DFT results

C15 Cr2Ta | Eliashberg theory (on r2SCAN's linear response, with PBEsol's spin-orbit correction) | Sommerfeld coefficient γ in r2SCAN, with any correction for spin-orbit coupling: 11.77 mJ/(mol K²) | superconducting temperature by anisotropic Eliashberg theory in r2SCAN, with any correction for spin-orbit coupling: 7.2 K | electron-phonon coupling λ: 0.75 | superconducting temperature by isotropic Eliashberg theory: 7.4 K | spread of the superconducting gap over the Fermi surface in r2SCAN, with any correction for spin-orbit coupling: 29 % | London penetration depth without defects in r2SCAN, with any correction for spin-orbit coupling: 67 nm
Re4Hf9As (space group P63/mmc) | DFT (r2SCAN) | density: 14.61 g/cm³ | energy above competing phases: -35 meV/atom | cohesive energy: 6.91 eV/atom | states at Fermi level: 0.64 per eV per atom